Crystal; Symmetry; Case; Functional; Remark; Result
cubic In₂O₃; -; H at an interstitial site complexed with a substitutional N impurity at the O site (Hᵢ–N(O)), M_tot = 1 μ_B at q = +3, M_tot = 0 μ_B at q = +2, metastable state at q = +3; HSE06; "it has rearranged away from the named sites; one charge is never the lowest (negative U); the pair isn't bound at some charges; such values missed their lab check"; "relaxation energy (charge +3, from the geometry of charge +2) 1.18 eV; relaxation energy (charge +2, from the geometry of charge +3) 1.38 eV"
beta-Ga₂O₃; C2/m; Ga vacancy complexed with a substitutional Zr impurity at the Ga site (V(Ga)–Zr(Ga)), 4-fold O-coordinated Ga site (mean distance 1.84 Å) and 4-fold O-coordinated Ga site (mean distance 1.84 Å), total magnetic moment 1 μB for q = +1 and 2 μB for q = 0, metastable configuration for q = +1; HSE06; "it has rearranged away from the named sites; one charge is never the lowest (negative U); may be a broken-symmetry spin state; its two charges lie on unlike sites; from an extrapolated curve; such values missed their lab check"; "relaxation energy (charge +1, from the geometry of charge 0) 1.13 eV; Huang Rhys factor (charge +1, from the geometry of charge 0) 28"
monoclinic ZrO₂; -; substitutional Tc impurity at the Zr site (Tc(Zr)), overall spin moment 1 μB when the defect charge is -2, 2 μB when it is -3; DD-r²SCAN; "the spin is unsure; a lower electronic state was found; one charge is never the lowest (negative U); from an extrapolated curve; such values missed their lab check"; relaxation energy (charge -3, from the geometry of charge -2) 2.28 eV
corundum (Al₂O₃); -; substitutional Li impurity at the Al site (Li(Al)), overall spin moment 2 μB when the defect charge is +2, 1 μB when it is +1; r²SCAN; "the spin is unsure; one charge would lose its carrier to a band; from an extrapolated curve; such values missed their lab check"; "relaxation energy (charge +2, from the geometry of charge +1) 0.58 eV; Huang Rhys factor (charge +2, from the geometry of charge +1) 8.0"
monoclinic HfO₂; -; substitutional Ta impurity at the Hf site complexed with a substitutional N impurity at the O site (Ta(Hf)–N(O)), O sublattice position coordinated by 4 Hf atoms, mean separation 2.20 Å, total spin magnetization 0 μB (charge state 0), 1 μB (charge state -1); r²SCAN; such values missed their lab check; "relaxation energy (charge 0, from the geometry of charge -1) 0.74 eV; Huang Rhys factor (charge 0, from the geometry of charge -1) 14; effective phonon energy (charge 0, along the 0/-1 configuration coordinate) 44 meV; effective phonon energy (charge -1, along the 0/-1 configuration coordinate) 40 meV"
wurtzite GaN; -; Ga vacancy complexed with a substitutional Mg impurity at the Ga site (V(Ga)–Mg(Ga)), overall spin moment 1 μB when the defect charge is +1, 0 μB when it is 0; HISS; such values missed their lab check; "relaxation energy (charge +1, from the geometry of charge 0) 0.73 eV; Huang Rhys factor (charge +1, from the geometry of charge 0) 17; effective phonon energy (charge +1, along the +1/0 configuration coordinate) 37 meV; relaxation energy (charge 0, from the geometry of charge +1) 0.76 eV; Huang Rhys factor (charge 0, from the geometry of charge +1) 17; effective phonon energy (charge 0, along the +1/0 configuration coordinate) 39 meV"
InGaZnO4; P2/m; Hf on In's site next to interstitial O, with its cations ordered, on the In site with 6 O neighbours at a mean 2.19 Å, net spin 0 μB at charge +1 and 1 μB at charge 0, in a metastable form at charge +1; r²SCAN; "a lower electronic state was found; one charge is never the lowest (negative U); such values missed their lab check"; "relaxation energy (charge +1, from the geometry of charge 0) 1.87 eV; Huang Rhys factor (charge +1, from the geometry of charge 0) 39; effective phonon energy (charge +1, along the +1/0 configuration coordinate) 46 meV; effective phonon energy (charge 0, along the +1/0 configuration coordinate) 31 meV"
cubic Y2O3; Ia-3; Ge on Y's site, on the Y site with 6 O neighbours at a mean 2.28 Å, net spin 1 μB at charge -2 and 0 μB at charge -3; r²SCAN; such values missed their lab check; "relaxation energy (charge -2, from the geometry of charge -3) 0.87 eV; Huang Rhys factor (charge -2, from the geometry of charge -3) 21; effective phonon energy (charge -2, along the -2/-3 configuration coordinate) 33 meV; relaxation energy (charge -3, from the geometry of charge -2) 0.83 eV; Huang Rhys factor (charge -3, from the geometry of charge -2) 21; effective phonon energy (charge -3, along the -2/-3 configuration coordinate) 32 meV"
4H-SiC; P6₃mc; C self-interstitial complexed with a substitutional P impurity at the C site (Cᵢ–P(C)), at the h site of C, total magnetic moment 0 μ_B for q = +3 and 1 μ_B for q = +2, metastable configuration for q = +2; r²SCAN; "it has rearranged away from the named sites; the pair isn't bound at some charges; such values missed their lab check"; "relaxation energy (charge +3, from the geometry of charge +2) 0.81 eV; Huang Rhys factor (charge +3, from the geometry of charge +2) 14; effective phonon energy (charge +3, along the +3/+2 configuration coordinate) 54 meV; relaxation energy (charge +2, from the geometry of charge +3) 0.56 eV; Huang Rhys factor (charge +2, from the geometry of charge +3) 10; effective phonon energy (charge +2, along the +3/+2 configuration coordinate) 49 meV"
diamond-cubic Ge; Fd-3m; C on Ge's site next to C on Ge's site, net spin 0 μB at charge 0 and 1 μB at charge -1; HISS; "a lower electronic state was found; the pair isn't bound at some charges; from an extrapolated curve; such values missed their lab check"; relaxation energy (charge -1, from the geometry of charge 0) 1.52 eV
zinc blende GaP; F4̄3m; substitutional Cu impurity at the Ga site (Cu(Ga)), overall spin moment 1 μB when the defect charge is -1, 0 μB when it is -2; HSE06; such values missed their lab check; "relaxation energy (charge -1, from the geometry of charge -2) 0.13 eV; Huang Rhys factor (charge -1, from the geometry of charge -2) 6.7; effective phonon energy (charge -1, along the -1/-2 configuration coordinate) 18 meV; relaxation energy (charge -2, from the geometry of charge -1) 0.14 eV; Huang Rhys factor (charge -2, from the geometry of charge -1) 6.9; effective phonon energy (charge -2, along the -1/-2 configuration coordinate) 18 meV"
β-Si₃N₄; -; H at an interstitial site complexed with a substitutional C impurity at the N site (Hᵢ–C(N)), N site type: 3 × Si at mean 1.74 Å, spin polarization 1 μB at q = -1 and 0 μB at q = -2, metastable minimum used for q = -1; DD-r²SCAN; "one charge is never the lowest (negative U); the pair isn't bound at some charges; such values missed their lab check"; "relaxation energy (charge -1, from the geometry of charge -2) 1.50 eV; relaxation energy (charge -2, from the geometry of charge -1) 3.43 eV"
wurtzite AlN; P6₃mc; substitutional P impurity at the Al site (P(Al)), overall spin moment 0 μB when the defect charge is 0, 1 μB when it is -1; DD-r²SCAN; "one charge is never the lowest (negative U); such values missed their lab check"; "relaxation energy (charge 0, from the geometry of charge -1) 2.06 eV; Huang Rhys factor (charge 0, from the geometry of charge -1) 31; effective phonon energy (charge 0, along the 0/-1 configuration coordinate) 63 meV; relaxation energy (charge -1, from the geometry of charge 0) 1.72 eV; Huang Rhys factor (charge -1, from the geometry of charge 0) 41; effective phonon energy (charge -1, along the 0/-1 configuration coordinate) 38 meV"
A-La₂O₃; -; substitutional Bi impurity at the La site (Bi(La)), M_tot = 0 μ_B at q = 0, M_tot = 1 μ_B at q = -1, metastable state at q = 0; HISS; "one charge is never the lowest (negative U); such values missed their lab check"; "relaxation energy (charge 0, from the geometry of charge -1) 1.58 eV; Huang Rhys factor (charge 0, from the geometry of charge -1) 64; effective phonon energy (charge 0, along the 0/-1 configuration coordinate) 21 meV; effective phonon energy (charge -1, along the 0/-1 configuration coordinate) 23 meV"
HfZrO4; Pc; Mg on Hf's site next to interstitial H, net spin 0 μB at charge +1 and 1 μB at charge 0; r²SCAN; "one charge is never the lowest (negative U); from an extrapolated curve; such values missed their lab check"; "relaxation energy (charge +1, from the geometry of charge 0) 2.09 eV; relaxation energy (charge 0, from the geometry of charge +1) 3.98 eV"
Si-I; -; O at an interstitial site complexed with In at a substitutional site (Oᵢ–In(Si)), overall spin moment 1 μB when the defect charge is 0, 0 μB when it is -1; HISS; "the pair isn't bound at some charges; such values missed their lab check"; "relaxation energy (charge 0, from the geometry of charge -1) 0.35 eV; relaxation energy (charge -1, from the geometry of charge 0) 0.41 eV"
rhombohedral LaAlO₃; R3̄c; Al vacancy (V(Al)), overall spin moment 0 μB when the defect charge is -1, 1 μB when it is -2; HISS; "one charge is never the lowest (negative U); from an extrapolated curve; such values missed their lab check"; "relaxation energy (charge -1, from the geometry of charge -2) 2.84 eV; relaxation energy (charge -2, from the geometry of charge -1) 5.51 eV"
ZB InP; -; P on the In site (P(In)), M_tot = 1 μ_B at q = +1, M_tot = 0 μ_B at q = 0, metastable state at q = 0; HSE06; such values missed their lab check; "relaxation energy (charge +1, from the geometry of charge 0) 0.22 eV; Huang Rhys factor (charge +1, from the geometry of charge 0) 17; effective phonon energy (charge +1, along the +1/0 configuration coordinate) 12 meV; relaxation energy (charge 0, from the geometry of charge +1) 0.22 eV; Huang Rhys factor (charge 0, from the geometry of charge +1) 15; effective phonon energy (charge 0, along the +1/0 configuration coordinate) 13 meV"
wurtzite ZnO; P63mc; P on O's site, net spin 0 μB at charge +1 and 1 μB at charge 0; DD-r²SCAN; "one charge is never the lowest (negative U); a lower electronic state was found; from an extrapolated curve; such values missed their lab check"; relaxation energy (charge 0, from the geometry of charge +1) 3.03 eV
alpha-quartz SiO₂; -; H at an interstitial site complexed with a substitutional F impurity at the O site (Hᵢ–F(O)), overall spin moment 1 μB when the defect charge is -1, 0 μB when it is -2; HISS; "it has rearranged away from the named sites; one charge is never the lowest (negative U); the pair isn't bound at some charges; such values missed their lab check"; "relaxation energy (charge -1, from the geometry of charge -2) 1.92 eV; relaxation energy (charge -2, from the geometry of charge -1) 2.26 eV"
zinc blende Si₀.₅Ge₀.₅; F4̄3m; H at an interstitial site complexed with a substitutional C impurity at the Si site (Hᵢ–C(Si)), alloy with ordered site occupancy, spin-only moment 0 μ_B at charge state +1, 1 μ_B at charge state 0; HSE06; "the same atoms are lower as another defect; such values missed their lab check"; "relaxation energy (charge +1, from the geometry of charge 0) 0.12 eV; Huang Rhys factor (charge +1, from the geometry of charge 0) 6.3; effective phonon energy (charge +1, along the +1/0 configuration coordinate) 20 meV; relaxation energy (charge 0, from the geometry of charge +1) 0.09 eV; Huang Rhys factor (charge 0, from the geometry of charge +1) 5.4; effective phonon energy (charge 0, along the +1/0 configuration coordinate) 18 meV"
cubic Sc₂O₃; Ia3̄; Sc vacancy (V(Sc)), Sc site type: 6 × O at mean 2.12 Å, spin polarization 0 μB at q = -1 and 1 μB at q = -2, metastable minimum used for q = -2; r²SCAN; "one charge is never the lowest (negative U); from an extrapolated curve; such values missed their lab check"; relaxation energy (charge -1, from the geometry of charge -2) 1.22 eV
zinc blende BAs; -; C at an interstitial site (Cᵢ); r²SCAN with HSE06 band edges; "a lower state may be missing; unreliable, as a larger cell changes the relaxation energy greatly"; relaxation energy (electron capture at charge +1) 0.73 eV
tetragonal SrTiO₃; I4/mcm; substitutional Ru impurity at the Ti site (Ru(Ti)), overall spin moment 2 μB when the defect charge is +2, 3 μB when it is +1; DD-r²SCAN; "a lower electronic state was found; depends on the cell's size; may include a distortion of the host itself; such values missed their lab check"; "relaxation energy (charge +2, from the geometry of charge +1) 0.75 eV; Huang Rhys factor (charge +2, from the geometry of charge +1) 14; effective phonon energy (charge +2, along the +2/+1 configuration coordinate) 41 meV; relaxation energy (charge +1, from the geometry of charge +2) 0.82 eV; Huang Rhys factor (charge +1, from the geometry of charge +2) 15; effective phonon energy (charge +1, along the +2/+1 configuration coordinate) 43 meV"
anatase TiO₂; -; substitutional Cu impurity at the Ti site (Cu(Ti)), overall spin moment 4 μB when the defect charge is +1, 3 μB when it is 0; HSE06; "the same atoms are lower as another defect; from an extrapolated curve; such values missed their lab check"; "relaxation energy (charge +1, from the geometry of charge 0) 1.08 eV; Huang Rhys factor (charge +1, from the geometry of charge 0) 26"
rutile SnO₂; P4₂/mnm; substitutional S impurity at the O site (S(O)), overall spin moment 1 μB when the defect charge is +1, 0 μB when it is 0; r²SCAN; "one charge is never the lowest (negative U); from an extrapolated curve; such values missed their lab check"; "relaxation energy (charge +1, from the geometry of charge 0) 0.66 eV; Huang Rhys factor (charge +1, from the geometry of charge 0) 21"
sphalerite-type CdTe; -; substitutional Ti impurity at the Cd site (Ti(Cd)), overall spin moment 1 μB when the defect charge is +1, 2 μB when it is 0; r²SCAN; such values missed their lab check; "relaxation energy (charge +1, from the geometry of charge 0) 0.21 eV; Huang Rhys factor (charge +1, from the geometry of charge 0) 14; effective phonon energy (charge +1, along the +1/0 configuration coordinate) 14 meV; relaxation energy (charge 0, from the geometry of charge +1) 0.21 eV; Huang Rhys factor (charge 0, from the geometry of charge +1) 14; effective phonon energy (charge 0, along the +1/0 configuration coordinate) 14 meV"